[r2SCAN] GdNb₂O₆ (space group P1̄, #2): mean electron effective mass = 7.70 m_e
[r2SCAN] Ag₂NiGeS₄ (space group P1, #1): mean electron effective mass = 3.90 m_e
[r2SCAN] K2CrF8 (space group C2/m): mean electron effective mass = 19.00 m_e
[r2SCAN+rVV10] GeNbSe₄ (space group P2₁, #4): mean electron effective mass = 0.56 m_e
[r2SCAN+U+rVV10] Cu₂NiBr₈ (space group P1̄, #2): mean electron effective mass = 7.20 m_e
[r2SCAN+U+rVV10] LiFe2Br8 (space group P-1): mean electron effective mass = 45.00 m_e
[r2SCAN+U] CrV₂O₆ (space group P1̄, #2): mean electron effective mass = 4.50 m_e
[r2SCAN+U+rVV10] KMnH2Cl8 (space group P-1): mean electron effective mass = 3.40 m_e
[r2SCAN+U] AgMo(SO₄)₂ (space group C2/m, #12): mean electron effective mass = 3.40 m_e
[r2SCAN] CuRuO(AsO4) (space group P-1): mean electron effective mass = 2.00 m_e